Simulation summary

With DFT (r2SCAN), we obtain for Cs4Rb2MgV2PoO8 (I-4) a crystal density of 3.83 g cm⁻³, a formation energy with respect to competing phases of 94 meV per atom and a cohesive energy per atom of 4.44 eV per atom.